Calculated properties

a C dangling bond (backed by three C, a C on a Si site of the top layer) with added NH2 near the interface of SiO2 on the polar faces of 4H-SiC (model 4), 1.1 Å into the 4H-SiC from interface 1, the Si face, (0001), of 4H-SiC against SiO2
functional: DFT-HSE06
remark: one site in one model; shallow levels aren't counted; a lower structure may be missing; the defect moves or rebonds away from this site; its depth differs with its charge
stable charge with the Fermi level at the VBM of 4H-SiC: 1 e
stable charge with the Fermi level at the CBM of 4H-SiC: 0.00 e

the gas-phase protolysis Ti(N(CH3)2)3Cp + N2H4 → Ti(N(CH3)2)2(NH2NH)Cp + HN(CH3)2
functional: transition-state theory with Eckart tunneling on ωB97M-V//ωB97X-D3(BJ)
remark: this method missed its lab check on rates
log10 of the reaction probability per collision (100 °C, high-pressure limit): -17.1
log10 of the reaction probability per collision (200 °C, high-pressure limit): -15.1
log10 of the reaction probability per collision (300 °C, high-pressure limit): -13.7
log10 of the reaction probability per collision (400 °C, high-pressure limit): -12.7

diffusion of the interstitial N along the coincidence interface of Al3Sc(111) with Ta-terminated WC-type TaN(0001), lattices matched 1:4 by surface cells, in-plane rotation 0°, TaN lattice strained to fit by -1.6% and -1.6%
functional: RPBE
remark: the same calculation in r2SCAN missed its lab check; an idealized interface
migration barrier (along [10-1]): 1.13 eV
migration barrier (along [-12-1]): 1.13 eV
migration barrier in the easiest direction minus the bulk's: 0.23 eV
migration barrier in the easiest direction minus the bulk's, plus the segregation energy: -0.12 eV

bare Ag(111), ordered monolayer of the carboxylic acid C8H8O2 (R-COOH → RCOO* + ½ H2, R = benzyl), 4.63 molecules per nm², 2 per cell
functional: r2SCAN+rVV10 on rev-vdW-DF2 geometries
remark: not checked against measurements
reaction energy per molecule (from the uncoated surface and the gas, negative if favourable): -0.89 eV
work function of the uncoated surface: 4.53 eV

bare Ni(111) substrate, ordered monolayer of the carboxylic acid C9H18O2 (R-COOH → RCOO* + ½ H2, R = octyl), surface density 5.5 molecules per nm², 2 in each cell
functional: rev-vdW-DF2
remark: this kind of calculation missed its lab check
monolayer thickness (from the uncoated surface's top atom to the molecules', not counting H): 12.1 Å

In-Zn-O in the amorphous phase (In:Zn at. ratio 2:1), O atom (neighbours Zn at 1.89 Å (which has 4 O), In at 2.11 Å (6 O), In at 2.18 Å (6 O), In at 2.27 Å (6 O)), defect-free quenched configuration #7, spectral broadening 1 eV, measured ZnO peak used as the energy calibration standard
functional: r2SCAN with half a core hole
remark: such values missed their lab check; a learned potential made the glass
onset of the O K-edge absorption (where the cross-section reaches 0.25 Mb): 531.77 eV
centroid of the O K-edge absorption (over 528 to 548 eV): 538.80 eV
peak energy of the O K-edge absorption (1st of 3 peaks): 533.5 eV
peak energy of the O K-edge absorption (2nd of 3 peaks): 538.6 eV
peak energy of the O K-edge absorption (3rd of 3 peaks): 542.7 eV

hexagonal La2O3 (No. 164), nitrogen–hafnium defect pair (N_{O}–Hf_{La}), charge 0, on the O site with 4 La at 2.37 to 2.45 Å, atom: N with 1 Hf at 1.96 Å and 3 La at 2.39 Å, part of the defect
functional: PBEsol ΔSCF on r2SCAN geometries
remark: such values missed their lab check
core-level N 1s binding-energy shift (relative to N on O's site at charge -1): 0.76 eV

zinc-blende GaAs, vacancy–gallium defect pair (V_{As}–Ga_{As}), charge 0, spin 1/2, about C1 symmetry, nucleus: As with 4 Ga at 2.40 to 2.51 Å, 3.8 Å from the atom with the most spin
functional: DFT-HSE06
remark: the isotropic part lacks core polarization; in a test radical the isotropic part was over 25% off the all-electron value
principal ⁷⁵As hyperfine value (smallest in size): 60.8 MHz
principal ⁷⁵As hyperfine value (middle in size): 62.7 MHz
principal ⁷⁵As hyperfine value (largest in size): 120 MHz

SiCl3–H bond-breaking step SiHCl3* → SiCl3* + H* on Si-terminated Mo3Si(110) with 3.7 PF3 nm⁻² preadsorbed, supercell area of 1.35 nm²
functional: optB88-vdW//rev-vdW-DF2
remark: the same calculation in rev-vdW-DF2 missed its lab check on clean surfaces' barriers; it binds differently on the clean surface; the clean surface's value is doubtful
energy of the transition state less that on the clean surface, both relative to the gas: 0.31 eV

diamond(100)-(2×1), with one H on each dimer atom, after replacing 1.0 H per nm² by Cl, reaction H(surface) + 1/2 Cl2(g) → Cl(surface) + 1/2 H2(g), 1.01 nm² supercell
functional: RPBE//r2SCAN+rVV10
remark: r2SCAN+rVV10 missed its lab check on metals
mean reaction energy (from zero up to this coverage): 0.02 eV

Zr (P63/mmc), Pt on Zr's site at the I2 stacking fault on (0001)
functional: RPBE on r2SCAN geometries
remark: not checked against measurements
segregation energy (on the site nearest the fault plane, negative if bound): -0.005 eV
segregation energy (on the lowest site near the fault, negative if bound): -0.181 eV

crystalline InAlP2 (P-4m2) with 3.4×10²⁰ cm⁻³ of Be impurities at 3.12% Al-site occupancy, atomically ordered alloy, neutral dopants on a regular lattice, r2SCAN cell of the dopant-free crystal, SOC off
functional: DFT-r2SCAN
remark: the same calculation in HSE06 missed its lab check
optical effective mass (undoped host with as many holes in rigid bands): 0.589 m_e
unscreened plasma energy (undoped host with as many holes in rigid bands): 0.893 eV

Sn substituting for Rh at the Σ5 (310)[001] symmetric tilt grain boundary in CsCl-type RhAl, one solute atom per 0.84 nm²
functional: DFT-PBEsol
remark: not checked against measurements
segregation energy from a substitutional site in bulk RhAl (negative if bound) (most stable site): -2.81 eV

amorphous In-Ga-Zn oxide (In:Ga:Zn = 2:1:1), O atom (bonded to 1 In, 2 Ga and 1 Zn; 2.78 Å from the defect) at an O vacancy (charge +2; the missing O was bonded to 2 In and 1 Ga; nearest metals In at 2.0 Å, In at 2.3 Å, Ga at 2.5 Å, In at 3.1 Å and In at 3.4 Å)
functional: LAK on r2SCAN geometries
remark: such values missed their lab check; a learned potential made the glass; includes a lasting rearrangement of the glass
quadrupole coupling C_Q of ¹⁷O: 2.30 MHz

hydroxylated α-Al2O3(0001), with 15.3 bridging OH per nm², band of the O-H stretch of weakly hydrogen-bonded OH bonded to two Al (the 2nd highest in wavenumber of 3 such; 2 modes per cell) at the reacting site after the step Ru(dmbd)(CO)3 → Ru(dmbd)(CO)2* + CO (dmbd = 2,3-dimethylbutadiene), 1.4 nm² cell
functional: r2SCAN+rVV10
remark: such values missed their lab check in r2SCAN+rVV10; the product may have lower forms
harmonic wavenumber (intensity-weighted mean): 3798 cm-1
harmonic wavenumber with D in place of H: 2763 cm-1

Al3GaP4 (No. 215), cadmium substitutional on gallium (Cd_{Ga}), atomically ordered alloy
functional: r2SCAN with HSE06 band edges
remark: this method missed its lab check
highest stable charge: 1 e
lowest stable charge: -1 e

α-cristobalite SiO2(101) with 4.9 single silanols per nm², etch step (*O)3Si(NH2) + H2O(g) → (*O)2Si(NH2)(OH) + *OH (H2O breaking the Si-O back bond), 1.63 nm² cell
functional: transition-state theory on rev-vdW-DF2//r2SCAN+rVV10
remark: r2SCAN+rVV10 missed its lab check on barriers
log10 of the rate constant of crossing the barrier in s⁻¹ (from the adsorbed state, 25 °C): -16.3
log10 of the rate constant of crossing the barrier in s⁻¹ (from the adsorbed state, 250 °C): -4.0
log10 of the rate constant of crossing the barrier in s⁻¹ (from the adsorbed state, 600 °C): 2.5

In-Zn-O in the amorphous phase (In:Zn at. ratio 1:2), O atom (neighbours In at 2.13 Å (which has 6 O), In at 2.17 Å (5 O), In at 2.27 Å (6 O), In at 2.27 Å (6 O)), defect-free quenched configuration #3, spectral broadening 1 eV, measured ZnO peak used as the energy calibration standard
functional: LAK with a full core hole on r2SCAN geometries
remark: such values missed their lab check; a learned potential made the glass
onset of the O K-edge absorption (where the cross-section reaches 0.25 Mb): 531.34 eV
centroid of the O K-edge absorption (over 528 to 548 eV): 538.26 eV
peak energy of the O K-edge absorption (1st of 3 peaks): 533.1 eV
peak energy of the O K-edge absorption (2nd of 3 peaks): 538.4 eV
peak energy of the O K-edge absorption (3rd of 3 peaks): 543.4 eV

wurtzite ZnO (No. 186), silicon–silver defect pair (Si_{Zn}–Ag_{Zn}), charge +2, spin 1/2, about C1 symmetry, nucleus: O with 3 Zn at 1.95 to 1.98 Å and 1 Ag at 2.06 Å, 2.06 Å from the atom with the most spin
functional: r2SCAN on HSE06 geometries
quadrupole coupling eQVzz/h of ¹⁷O: -2.22 MHz
net spin on the atom (in its Voronoi cell): 0.146 electrons

clean (010)-oriented α-MoO3 slab, ligand transfer O* + GeF4 → O-GeF3* + F*, which hands F to a top Mo atom (originally bonded to 6 O), 1.29 nm² supercell
functional: transition-state theory on HSE06-D3(BJ)//r2SCAN+rVV10
remark: not checked against measurements; the slab may be too thin
log10 of the rate of crossing the barrier in s⁻¹ (from the gas at 1 Torr, per free site, 150 °C): -7.8
log10 of the rate of crossing the barrier in s⁻¹ (from the gas at 1 Torr, per free site, 250 °C): -6.1
log10 of the rate of crossing the barrier in s⁻¹ (from the gas at 1 Torr, per free site, 350 °C): -5.0
log10 of the rate constant of crossing the barrier in s⁻¹ (from the adsorbed state, 150 °C): 0.5
log10 of the rate constant of crossing the barrier in s⁻¹ (from the adsorbed state, 250 °C): 2.6
log10 of the rate constant of crossing the barrier in s⁻¹ (from the adsorbed state, 350 °C): 4.0

Ga-Zn-O in the amorphous phase (Ga:Zn at. ratio 1:5), Zn atom (bonded to 4 O; to 5 O without the defect; 3.20 Å from the defect) at an O vacancy holding two H (charge 0; as two H on metals; the missing O was bonded to 1 Ga and 3 Zn; nearest metals Ga at 1.8 Å, Zn at 2.0 Å, Zn at 2.7 Å, Zn at 2.8 Å and Zn at 3.1 Å)
functional: HSE06 on r2SCAN geometries
remark: such values missed their lab check; a learned potential made the glass
quadrupole coupling C_Q of ⁶⁷Zn: -17.7 MHz

bare NiSi(010), in the setting Pnma, whose b is the shortest axis, I atom (in I2Ti; bonded to Ti, and to Ni of the surface; one of 2 alike) of reacted TiI4 (split into I2Ti (on Ni and Si), I (on Si) and I (on Ni)), coverage 0.89 per nm²
functional: RPBE ΔSCF on r2SCAN+rVV10 geometries
remark: not checked against measurements; the thin slab distorts; the surface is metastable, as it has a lower form; other products may be lower
core-level I 3d5/2 binding-energy shift (relative to I bonded to Ti in gaseous titanium tetraiodide, after adding the adsorbate-free surface's work function): -2.30 eV

monoclinic Ga2O3, interstitial zinc atom (Zn_{i}), defect charge +2, conc. 1E20 cm-3, w/o free-carrier scattering, directional avg.
functional: HSE06 (partly with r2SCAN force constants) + T-matrix and Boltzmann transport
remark: the same calculation in r2SCAN missed its lab check on dopants that give free carriers; the defect's scattering is probably a little low
lattice thermal conductivity at 300 K (free paths limited by boundaries to 20 nm): 4.43 W/(m K)
lattice thermal conductivity at 300 K (free paths limited by boundaries to 100 nm): 6.47 W/(m K)
lattice thermal conductivity at 300 K (free paths limited by boundaries to 1000 nm): 9.51 W/(m K)

otherwise H-covered Si(001)-2×1, band of the bend of SiH bonded to three Si (2 modes per cell) at the reacting site after the step H2O(g) → OH* + H* (at the two atoms of one dimer (bare Si and bare Ge)), 2.4 nm² cell
functional: DFT-PBEsol
remark: the product may have lower forms
harmonic wavenumber (intensity-weighted mean): 586 cm-1

Ni-terminated δ-Ni2Si(100) with Nb substituted for one Ni atom 0.7 Å below the surface, crystal axes b, a, c in order of increasing length
functional: rev-vdW-DF2
remark: this method missed its lab check on pure metals; a host atom moved far off its site; reference state: a whole plane shifted sideways, so it may depend on the slab's size
segregation energy (from the like site 3.8 Å deep, negative if this site is favored): 0.13 eV

the fifth transition state in the aqueous cleavage of the W-O bond of WO2(OH)-OWO2OH (a cluster model of WO3) by H2O2 (keeping its O-O bond), 3 further explicit waters, etchant at 1 mol/L, a path on which the metal first binds the new group; at this point: W-O breaks
functional: ωB97M-V/SMD//B3LYP-D4
W-O Wiberg bond order (bond to the leaving group): 0.03
intrinsic atomic orbital charge on the central W: 2.16 e
intrinsic atomic orbital charge on the leaving O: -0.83 e

bare Pt(111), ordered monolayer of the alcohol C18H38O (R-OH → RO* + ½ H2, R = octadecyl), 5 molecules per nm², 1 per cell
functional: BEEF-vdW on rev-vdW-DF2 geometries
remark: not checked against measurements
reaction energy per molecule (from the uncoated surface and the gas, negative if favourable): -0.21 eV
work function of the uncoated surface: 5.92 eV

Ti at the coincidence-site interface joining Rh(111) to TiN(001), areal solute density 1/1.00 nm⁻², commensurate 16:11 surface cells, θ = 4.3°, ε(TiN) = 2.4%, -0.8%
functional: DFT-r2SCAN
remark: this method missed its lab check; an idealized interface, with no sites tried inside the TiN; the host has moments that may be an artifact
Rice-Wang change in the work of separation per solute atom (negative if embrittling) (solute on the Rh fracture surface): -0.23 eV
change in the work of separation per area (solute on the Rh fracture surface): -0.04 J/m²

Zn7MgSe8 (No. 216), titanium substitutional on zinc (Ti_{Zn}), chemically ordered alloy, 4b position with a first shell of 4 Se at a mean radius of 2.47 Å, growth most favourable to this defect, μ − μ_element = -0.95 eV for Ti and -0.01 eV for Zn
functional: r2SCAN with HSE06 band edges
remark: not checked against measurements
formation energy with Fermi level at valence band top (charge +2): -1.21 eV
formation energy with Fermi level at valence band top (charge +1): -0.49 eV
formation energy with Fermi level at valence band top (charge 0): 1.03 eV
formation energy with Fermi level in mid gap: 0.75 eV

amorphous Y2Si2O7, one Ne atom, at one cell's bottleneck, in a ring of 3 Y, 1 Si and 4 O atoms, centred 1.74 Å from the nearest atom of the undisturbed glass, closest contact Ne to O 2.27 Å
functional: rev-vdW-DF2 on r2SCAN+rVV10 geometries
remark: not checked against measurements; a learned potential made the glass; bonds of the glass change
barrier to permeation (highest point of the easiest path through the glass, relative to the free gas): 1.76 eV
barrier to diffusion (highest point of the easiest path through the glass, relative to the lowest site): 1.60 eV

NH3 adsorbed on the (10-15) surface of ruthenium precovered with 2.2 tmm per nm², 1.35 nm² cell, tmm: trimethylenemethane
functional: rev-vdW-DF2
remark: the layer rearranges into a lower form than its reference; the layer has a lower arrangement that the search missed; the search may have missed a lower arrangement of the layer
net Bader charge on the adsorbate: 0.11 e
work function change on adsorption: -0.36 eV
highest harmonic wavenumber of the adsorbate: 3442 cm-1

aqueous oxidation of the Si-H bond of Si(SiH3)2(OH)-H (a cluster model of silicon) by H2O2 with F⁻, nonconcerted oxidation, 3 additional explicit H₂O, 1 M preformed etchant complex
functional: ωB97M-V/C-PCM//B3LYP-D4
remark: this method missed its lab check
Gibbs energy of the reactant complex relative to the separated reactants (25 °C): 14.6 kJ/mol
Gibbs energy of the intermediate relative to the separated reactants (adduct, 25 °C): 40.5 kJ/mol
Gibbs energy of the second transition state relative to the separated reactants (H-O forms, Si-H breaks, O-O breaks and H transfer, 25 °C): 90.2 kJ/mol
Gibbs energy of the product complex relative to the separated reactants (25 °C): -424.6 kJ/mol